Simulation summary

formula & symmetry & system & theory & remark & mean density of states in a window of roughly ±0.2 eV centred on E$_{F}$ [states/eV per atom] \\
\hline
IrLaPtSi$_{2}$ & P4/nmm, tetragonal & (100) surface, 4.2 Å film & vdW-DF-cx & - & 0.859 \\
MgPt$_{2}$Ti$_{2}$ & P4/mbm, tetragonal & (101) surface, 9.6 Å film & HSE12s & doubtful: the cells may differ in a second way, such as a distortion that only some of them made, so their differences needn't come from the stated change & 0.663 \\